Computed values

According to HSE06 hybrid DFT, ZnNiY$_{2}$ (Amm2) (remark: without LO-TO splitting) has a highest Γ-point phonon frequency of 190 1/cm.
At the vdW-DF3-opt1 level, ordered Hf$_{0.5}$Ti$_{0.5}$Al$_{3}$ (P4/mmm) shows a N(E) within ~0.2 eV of E$_{F}$ of 0.550 states/eV per atom.